LaLu3O6 (space group Cm); r²SCAN; G<sub>Hill</sub>: 55.02 GPa; E<sub>VRH</sub>: 146.3 GPa; ΔH<sub>mix</sub> relative to Lu<sub>2</sub>O<sub>3</sub> (P-3m1) and La<sub>2</sub>O<sub>3</sub> (P-3m1): 22.08 meV atom⁻¹; ν<sub>H</sub>: 0.330; longitudinal wave velocity of the polycrystalline aggregate: 4.865 km s⁻¹; polycrystalline shear wave velocity: 2.452 km s⁻¹
ordered Mg<sub>0.25</sub>Cd<sub>0.75</sub>O (space group Pmmm, orthorhombic); SevenNet-0 (machine-learned potential); G<sub>Hill</sub>: 48.93 GPa; E<sub>VRH</sub>: 131.3 GPa; ν<sub>H</sub>: 0.342; longitudinal wave velocity of the polycrystalline aggregate: 5.431 km s⁻¹; polycrystalline shear wave velocity: 2.661 km s⁻¹; Debye temperature derived from elastic moduli: 380.5 K
K2Rh2Se3S (space group Cm); r²SCAN; G<sub>Hill</sub>: 34.09 GPa; E<sub>VRH</sub>: 86.40 GPa; ΔH<sub>mix</sub> relative to KRhSe<sub>2</sub> (P-3m1) and KRhS<sub>2</sub> (P-3m1): 7.721 meV atom⁻¹; ν<sub>H</sub>: 0.267; longitudinal wave velocity of the polycrystalline aggregate: 4.572 km s⁻¹; polycrystalline shear wave velocity: 2.577 km s⁻¹
VRuRhZn (space group F-43m); MACE-MPA-0 (machine-learned potential); G<sub>Hill</sub>: 71.65 GPa; E<sub>VRH</sub>: 193.9 GPa; single-crystal elastic constant C11: 274.4 GPa; single-crystal elastic constant C12: 193.2 GPa; single-crystal elastic constant C44: 104.8 GPa; ν<sub>H</sub>: 0.353
In<sub>4</sub>PdSr (space group Cmcm, orthorhombic); PET-OMat-S (machine-learned potential); G<sub>Hill</sub>: 21.52 GPa; E<sub>VRH</sub>: 56.25 GPa; ν<sub>H</sub>: 0.307; longitudinal wave velocity of the polycrystalline aggregate: 3.300 km s⁻¹; polycrystalline shear wave velocity: 1.741 km s⁻¹; Debye temperature derived from elastic moduli: 197.0 K
AgAu<sub>7</sub>Hf (space group Fmm2, orthorhombic); MACE-MPA-0 (machine-learned potential); G<sub>Hill</sub>: 22.65 GPa; E<sub>VRH</sub>: 63.96 GPa; highest zone-center phonon frequency of the computed cell: 130.6 cm^-1; ν<sub>H</sub>: 0.412; longitudinal wave velocity of the polycrystalline aggregate: 2.996 km s⁻¹; polycrystalline shear wave velocity: 1.161 km s⁻¹
Pd2Au8Ag (space group C2/m); EAM (force field); G<sub>Hill</sub>: 32.81 GPa; E<sub>VRH</sub>: 92.33 GPa; ν<sub>H</sub>: 0.407; longitudinal wave velocity of the polycrystalline aggregate: 3.473 km s⁻¹; polycrystalline shear wave velocity: 1.375 km s⁻¹; Debye temperature derived from elastic moduli: 182.2 K
V2W2B3C (space group Cm); PET-OMAD-S (machine-learned potential); G<sub>Hill</sub>: 195.4 GPa; E<sub>VRH</sub>: 484.0 GPa; highest zone-center phonon frequency of the computed cell: 717.7 cm^-1; ν<sub>H</sub>: 0.238; longitudinal wave velocity of the polycrystalline aggregate: 7.080 km s⁻¹; polycrystalline shear wave velocity: 4.149 km s⁻¹
GaYb (space group Pm-3m, cubic); PET-OMat-S (machine-learned potential); G<sub>Hill</sub>: 22.66 GPa; E<sub>VRH</sub>: 60.84 GPa; single-crystal elastic constant C11: 73.83 GPa; single-crystal elastic constant C12: 59.42 GPa; single-crystal elastic constant C44: 46.40 GPa; ν<sub>H</sub>: 0.342
GaSe<sub>2</sub>Tl (space group I4/mcm, tetragonal); PBEsol+D3; G<sub>Hill</sub>: 19.88 GPa; E<sub>VRH</sub>: 50.70 GPa; single-crystal elastic constant C11: 56.04 GPa; single-crystal elastic constant C12: 24.26 GPa; single-crystal elastic constant C13: 21.91 GPa; single-crystal elastic constant C33: 98.58 GPa
Ag<sub>3</sub>Pt<sub>5</sub>Rh (space group Fmm2, orthorhombic); PET-OMAD-S (machine-learned potential); G<sub>Hill</sub>: 61.99 GPa; E<sub>VRH</sub>: 168.8 GPa; highest zone-center phonon frequency of the computed cell: 194.0 cm^-1; ΔH<sub>mix</sub> relative to Rh<sub>4</sub>Pt<sub>5</sub> (I4/mmm) and Ag<sub>4</sub>Pt<sub>5</sub> (I4/mmm): 48.89 meV atom⁻¹; ν<sub>H</sub>: 0.361; longitudinal wave velocity of the polycrystalline aggregate: 4.106 km s⁻¹
Au<sub>4</sub>Pt<sub>4</sub>Ti (space group Cm, monoclinic); SevenNet-0 (machine-learned potential); G<sub>Hill</sub>: 26.10 GPa; E<sub>VRH</sub>: 74.79 GPa; highest zone-center phonon frequency of the computed cell: 148.4 cm^-1; ΔH<sub>mix</sub> relative to TiPt<sub>8</sub> (I4/mmm) and TiAu<sub>8</sub> (I4/mmm): 8.550 meV atom⁻¹; ν<sub>H</sub>: 0.432; longitudinal wave velocity of the polycrystalline aggregate: 3.486 km s⁻¹